Computed values

tetragonal ordered Mg0.5Zn0.5Al2O4 (space group No. 119), In-on-Al substitution, 1/8 substitution / MACE-MPA-0+D3(BJ) (machine-learned potential) / substitutional energy 4.6 eV
rhombohedral Nb2CS2 (space group No. 166), atomically thin sheet, 1 monolayer / optB88-vdW / density of electronic states g(E) within roughly 0.2 eV on either side of the Fermi level 0.320 states/eV per atom